First-principles data

Pd₂Ti₃ in P4/mmm, (110)-oriented surface, 8.0-Å-thick slab
functional: r2SCAN+rVV10
magnetization M: 0.4 μB per atom